First-principles data

Crystal & System & Theory & Remark & Reaction energy relative to the gas-phase molecule and the pristine glass (negative = exothermic) [eV] \\
\hline
amorphous SiO$_2$ (OH/Si = 1/6, modeled as Si$_{36}$O$_{75}$H$_6$) & reaction Si-O + HCl → Si-Cl + H-O of one molecule with one Si-O bond, at one 1.61 Å bond picked for a low product, with the attacked Si bonded to 4 O, and the leaving O to 2 Si at an angle of 141° to the bond & PBE0-D3(BJ) on r2SCAN+rVV10 geometries & the same calculation in r2SCAN+rVV10 missed its lab check on reaction energies; the glass is a bond-switching model & -0.21 \\